| crystal | system | theory | remark | Al 2p3/2 core-level shift with respect to the substrate line [eV] |
|---|---|---|---|---|
| pristine (0001) facet of α-phase Al$_{2}$O$_{3}$ | surface Al atom (bonded to 5 O; 1.5 Å below the adsorbate-free surface's top heavy atom) beside intact adsorbed SiHCl3, coverage 0.73 per nm² | PBEsol ΔSCF on r2SCAN+rVV10 geometries | its lab check passed, but had no case like this; at best metastable, as a reacted form is lower; a bond of the surface opens | 0.23 |